Y3EuS6 (P21/m, #11) | r²SCAN | net magnetic moment μ 0.62 μ_B/atom
CrW5V6 (Immm, #71) | r²SCAN | net magnetic moment μ 0.00 μ_B/atom
Al10Fe2Y (Cmcm, #63) | r²SCAN | net magnetic moment μ 0.00 μ_B/atom
SrAgF5 (C2/c) | r²SCAN | net magnetic moment μ 0.00 μ_B/atom
Ag3CsF6 (P1, #1) | r²SCAN | net magnetic moment μ 0.00 μ_B/atom
Sc6MnSb2 (P-62m) | r²SCAN | net magnetic moment μ 0.14 μ_B/atom
La2NbPt3Si4 (P-4m2) | r²SCAN | net magnetic moment μ 0.00 μ_B/atom
CoLaP2 (P4/nmm, #129) | r²SCAN | net magnetic moment μ 0.00 μ_B/atom
Fe4LuGe2 (P42/mnm, #136) | r²SCAN | net magnetic moment μ 1.40 μ_B/atom
USr2Tl3Se6 (C2/m, #12) | r2SCAN+rVV10 | net magnetic moment μ 0.00 μ_B/atom
K3CuF7 (P4/mbm) | r²SCAN | net magnetic moment μ 0.01 μ_B/atom
K4LiCe3Se8 (R-3m) | r2SCAN+rVV10 | net magnetic moment μ 0.06 μ_B/atom
Pt5Ni7 (C2/m, #12) | r²SCAN | net magnetic moment μ 0.62 μ_B/atom
ZnAgF6 (R-3, #148) | r²SCAN | net magnetic moment μ 0.00 μ_B/atom
GdI3·9H2O (Pmmn, #59) | r2SCAN+rVV10 | net magnetic moment μ 0.23 μ_B/atom
UGaLiCl6 (P-31c, #163) | r2SCAN+U | net magnetic moment μ 0.22 μ_B/atom